DFT results

Formula & Space group & System & Functional & Remark & Result & measured \\
\hline
thortveitite-type cadmium pyrovanadate & - & (110)-oriented surface, 11.1 Å film & B3LYP & - & computed bandgap energy 4.40 eV & - \\
magnesium zinc oxide MgZn2O3 & No. 4 & - & DFT (PBEsol) & - & unit cell dimension a 3.261 Å; lattice parameter b 5.186 Å; c lattice constant 8.571 Å & - \\
barium manganese iron oxide Ba2MnFeO6 & No. 123 & - & r2SCAN meta-GGA & doubtful: it includes the strain energy of another functional's geometry & ΔEf -2.32 eV atom⁻¹ & - \\
gallium aluminum phosphide Ga2AlP3 & No. 119 & - & PET-OMAD-S (machine-learned potential) & - & ΔEf -0.46 eV atom⁻¹ & - \\
In2AlAs3 & I-4m2 & (100) surface, 8.4 Å film & HSE06@PBE & - & electron affinity (EA) 3.70 eV & - \\
B33 HfNi & No. 63 & - & PET-OMAD-S (machine-learned potential) & - & cell volume per atom 15.8 Å³ per atom & - \\
ordered Ta0.75Nb0.25SiC2 & No. 119 & - & PET-OMat-S (machine-learned potential) & - & VRH shear modulus G 50.92 GPa; polycrystalline Young's modulus (Hill) 140.0 GPa; highest zone-center phonon frequency of the computed cell 710.3 1/cm; alloy formation enthalpy from the P-4m2 parent compounds NbSiC2 and TaSiC2 0.758 meV per atom & - \\
hexagonal lutetium oxide & - & (0001)-oriented surface, 5.8 Å film & DFT (PBE) & - & electron affinity (EA) 3.01 eV & Lu2O3 (Ia-3): electron affinity 2 eV \\
1T-platinum diselenide & No. 164 & atomically thin sheet, 1 layer & optB88-vdW & - & cleavage energy Ecl 0.42 J/m² & - \\
ordered Hf0.6Zr0.4N & No. 12 & neutral vacant Hf site (Va_Hf) (site 2 of 2), 30-atom cell, from the pure elements & r2SCAN meta-GGA & doubtful & formation enthalpy 2.10 eV & - \\
MoSeTe & No. 160 & atomically thin sheet, 2 layers & PBE+D3(BJ) & - & cleavage energy Ecl 0.64 J/m² & - \\
InN (indium nitride) & - & (11-20) surface slab, about 7 Å thick, with Sc for the outermost In & DFT (PBE) & - & ⟨dNN⟩ 2.066 Å; thickness between the outermost atoms 5.099 Å; substituent–host NN distance in the slab 2.015 Å & - \\
wurtzite aluminum arsenide & No. 186 & (10-10)-oriented surface, 17.4 Å film & r2SCAN+D4 & - & valence band maximum below the vacuum level 5.61 eV & AlAs (F-43m): ionisation energy 6 eV \\
wurtzite indium arsenide & - & (10-10)-oriented surface, 7.4 Å film & DFT (PBEsol) & - & valence band maximum below the vacuum level 4.92 eV & InAs (F-43m): ionisation energy 5.3 eV (photoemission threshold) \\
FeCoNi intermetallic & No. 12 & (100)-oriented surface, 17.8 Å film & DFT-LDA & - & E_vac − EF 5.40 eV & - \\
BeTa3Ga intermetallic & No. 65 & - & DFT (PBE) & - & density of states N(E) averaged over approximately EF ± 0.4 eV 0.515 states/eV per atom & - \\